Calculated properties

Crystal, Space group, Method, Remark, Energy of formation [eV/atom]
Cs2AgAuTiS4, C222, PET-MAD-S 1.6 (machine-learned potential), -, -1.16
Al6BAs7, R3m, DFT-LDA, doubtful: it includes the strain energy of another functional's geometry, -0.33
trigonal Co2GeSn2, P-3m1, RPA@r2SCAN, -, 0.03
cubic AgPt3Sb4Yb4, P-43m, LAK, doubtful: it includes the strain energy of another functional's geometry, -0.99